Formula  Symmetry  Theory  Refractive index at long wavelengths  Electronic permittivity  Refractive index at 589 nm  Birefringence at long wavelengths  Birefringence at 589 nm  Onset of direct absorption at 1 per μm [eV]
Cs3Cu2Cl7  Ccce  r2SCAN+rVV10 shifted to the HSE06 gap  1.93  3.74  2.13  0.218  0.383  2.65